Simulation summary

Compound, Case, Theory, Remark, Result
porous organosilicate glass (SiCOH) with two methyl groups to three Si (modelled as Si27C18O45H54), "reaction Si-CH3 + HF → Si-F + CH4 of one molecule with one Si-CH3 bond, at one 1.84 Å bond picked as typical, with the attacked Si bonded to 3 O and 1 C, and the leaving C to 3 H and 1 Si at angles of 110°, 111° and 112° to the bond", r2SCAN+rVV10, this method missed its lab check on reaction energies; the glass is a bond-switching model, change in Gibbs free energy for reaction plus byproduct release to the gas at 1 bar per gaseous species and 25 °C -1.51 eV; change in Gibbs free energy for reaction plus byproduct release to the gas at 1 bar per gaseous species and 400 °C -1.45 eV; change in Gibbs free energy for reaction plus byproduct release to the gas at 1 bar per gaseous species and 900 °C -1.34 eV
amorphous hydrogenated silicon carbonitride (a-SiCN:H) containing 39 at.% hydrogen (Si₃₆N₂₂C₂₈H₅₄ model), "reaction Si-C + NH3 → Si-NH2 + H-C of one molecule with one Si-C bond, attack at Si bearing 1 H, 1 N and 2 C, on one 1.89 Å bond picked for its low-lying product, the leaving C linked to 1 H and 3 Si at 90°, 110° and 146° to the bond", r2SCAN+rVV10, this method missed its lab check on reaction energies; the glass is a bond-switching model, "reaction free energy ΔG (T = 25 °C, p = 1 bar for each gas) -1.08 eV; reaction free energy ΔG (T = 400 °C, p = 1 bar for each gas) -0.51 eV; reaction free energy ΔG (T = 900 °C, p = 1 bar for each gas) 0.20 eV"